Computed values

crystal & system & method & remark & binding energy (positive = bound) relative to interstitial H located 7.7 Å into the Si, with the Fermi level at the Si valence band maximum [eV] & binding energy relative to interstitial H at a depth of 7.7 Å in the Si (positive if bound) with the Fermi level at Si midgap [eV] & energy gained on trapping H from an interstitial site 7.7 Å deep in the Si with E$_{F}$ at the bottom of the Si conduction band [eV] \\
\hline
Si dangling bond (backed by two O and one Si) with added H near the interface of SiO2 on Si(110) & d$_{int}$ = 1.4 Å (in a-SiO$_{2}$, from interface #1) & r2SCAN & one site in one model; a lower structure may be missing; the same calculation in HSE06 missed its lab check & 2.27 & 2.94 & 2.94 \\